Calculated properties

Q: What does DFT (r2SCAN) give for GaRh5Sc2 (#55)?
A: The absorptive part of the interband relative permittivity at 3 eV is 20 and the absorptive part of the interband relative permittivity at 5 eV is 9.8.

Task: estimate the DFT (r2SCAN) result for Pd4Pt4Sb (#139).
Answer: absorptive part of the interband relative permittivity at 0.5 eV 109, absorptive part of the interband relative permittivity at 0.75 eV 79, absorptive part of the interband relative permittivity at 1 eV 55, absorptive part of the interband relative permittivity at 1.25 eV 41, absorptive part of the interband relative permittivity at 1.5 eV 32 and absorptive part of the interband relative permittivity at 2 eV 23